Compound & Space group & Method & Solar absorption efficiency of a flat surface [%] & −ε′/ε″ (633 nm) & Reflectance at 633 nm [%] & Light transmittance τ$_{v}$ of a layer of thickness 10 nm under daylight illumination [%] & Absolute reflectance anisotropy between polarizations at 633 nm [points] & ω$_{p}$,mid/ω$_{p}$,max (principal values) \\
\hline
CaCu$_{2}$P$_{2}$ & #139 & r2SCAN meta-GGA & 58 & 0.00 & 44 & 32 & 28 & 0.93 \\